Calculated properties

Within r²SCAN+rVV10, the Ra3BiBO3 (101) surface [Pmn21] is found to have a surface energy γ of 0.5 J m⁻².